Calculated properties

| Crystal | Symmetry | Case | Functional | Remark | Result |
|---|---|---|---|---|---|
| Nb4N3 | I4/mmm, tetragonal | one B atom captured by the Nb monovacancy, B–vacancy complex on the most favourable inequivalent Nb site, 5-fold Nb coordination, with vacancy formation, B drawn from B2H6 giving off H2, Nb reservoir the pure element | PBEsol on rescaled r2SCAN geometries | not checked against measurements; a site further from the vacancy may bind it more | solution energy without ZPE correction 1.23 eV; ZPE-corrected solution energy (ZPE from r2SCAN) 0.91 eV |
| single interstitial Mg atom in a-Zn2SiO4 | - | q = +2, EF = Eg/2 above the VBM, average of the lowest-energy sites of all cells | r2SCAN+rVV10 on r2SCAN geometries | not checked against measurements; a learned potential made the glass | solution energy referenced to bulk Mg -4.31 eV; incorporation energy relative to an isolated Mg atom -6.12 eV |
| Ta2AlC | P6_3/mmc, hexagonal | vanadium interstitial | RPBE on r2SCAN geometries | not checked against measurements | solution energy of V relative to bulk V 2.45 eV |
| Pd2Si | P-62m, hexagonal | substitutional In on the Pd site, energetically preferred site among the inequivalent ones | PBEsol on r2SCAN geometries | not checked against measurements | dissolution energy of In with elemental bulk In and Pd as reference states 1.25 eV |
| an extra Ta atom in amorphous In2O3 | - | charge +5, Fermi level at mid-gap, mean over cells' lowest sites | r2SCAN+rVV10 on r2SCAN geometries | not checked against measurements; a learned potential made the glass | solution energy referenced to bulk Ta -9.58 eV; incorporation energy relative to an isolated Ta atom -17.88 eV |
| single interstitial Ir atom in a-MgSiO3 | - | charge state 0, ground-state site in each structural model, averaged over models | DD-PBE0 on r2SCAN geometries | not checked against measurements; a learned potential made the glass; the glass settled further in some cells | incorporation energy relative to an isolated Ir atom -2.33 eV |
| TaC | Fm-3m, cubic | substitutional La on the Ta site, chemical-potential range limited by precipitation of the pure elements or by vacancies forming spontaneously, without other compounds as competing phases | PBEsol on r2SCAN geometries | not checked against measurements | defect formation energy of dissolved La, Ta-rich chemical potentials, bulk La reference 3.31 eV; defect formation energy of dissolved La, C-rich chemical potentials, bulk La reference 2.88 eV |
| RhAl | Pm-3m, cubic | substitutional Ir on the Al site | PBEsol on r2SCAN geometries | not checked against measurements | dissolution energy of Ir with elemental bulk Ir and Al as reference states 3.27 eV |
| additional Ag atom dissolved in a-SiC:H (42% H) | - | q = +1, EF = Eg/2 above the VBM, average of the lowest-energy sites of all cells | r2SCAN+rVV10 on r2SCAN geometries | not checked against measurements; the glass is a bond-switching model | solution energy referenced to bulk Ag 2.45 eV; incorporation energy relative to an isolated Ag atom -0.72 eV |
| Ru2Al3 | I4/mmm, tetragonal | Ar interstitial, ground-state site, Ar next to 2 Al and 4 Ru, Al displaced from lattice positions, reference Ar(g) | r2SCAN meta-GGA | not checked against measurements; the small cell strains the interstitial, raising its energy | solution energy without ZPE correction 11.12 eV; ZPE-corrected solution energy 11.17 eV |
| glassy ZrSiO4 | - | one Ar atom, most stable site in a single supercell, center 2.42 Å from the nearest unperturbed host atom, shortest guest–host distance d(Ar–O) = 2.74 Å | r2SCAN on r2SCAN+rVV10 geometries | not checked against measurements; a learned potential made the glass | E_sol (vs. free gas, < 0 if bound) 0.55 eV |
| NiSi | Pnma, orthorhombic | Rh interstitial | PBEsol on r2SCAN geometries | not checked against measurements; it pushes an atom of Ni off its site | solution energy of Rh relative to bulk Rh 0.21 eV |